Computed values

DFT (r2SCAN) gives the V_O–H_i center in bromellite (beryllium oxide) (charge state +1) (remark: such values missed their lab check; the H fills the vacancy) an initial-state contribution to the O 1s XPS binding-energy shift from the pristine crystal, averaged over 11 atoms 2.7 Å from the defect centre of 0.79 eV.

RPBE + transition-state theory with a kT/h prefactor gives a Si3≡Si• dangling bond near the Al2O3/Si(001) interface (0.5 Å into the Si from interface 2, the lower (001) face of Si against Al2O3, total charge 0, reaction: among the atoms of Si-Cl + H2O, a step that breaks Si-Cl, Al-O and O-H and forms Si-O, Al-Cl and O-H) (remark: one path at one site in one model; a more direct path may be much lower; the products have a lower arrangement; not checked against measurements) a log10 k_r (s⁻¹, ZPE-corrected, T = 125 °C) of 1.5 and a log10 k_r (s⁻¹, ZPE-corrected, T = 400 °C) of 6.4.

r2SCAN-D4/SMD//B3LYP-D4 predicts that the solution-phase Si-Si bond oxidation of SiF3-SiH2F (Si cluster model, oxidizer: H2O2, solvent: water) (3 additional explicit water molecules, 1 M etchant, stepwise oxidation) (remark: this method missed its lab check) has a ΔG‡(25 °C, largest rise from reactants or any earlier minimum) of 16.7 kJ mol⁻¹ and a lg(k/s⁻¹) per bond from Eyring theory at 25 °C and c(etchant) = 1 mol/L of 9.9.

rev-vdW-DF2 predicts that a single Sb adatom on bare W-terminated WC(0001) (remark: not checked against measurements) has an adsorption energy referenced to the isolated gas-phase atom (negative if bound) of -4.590 eV.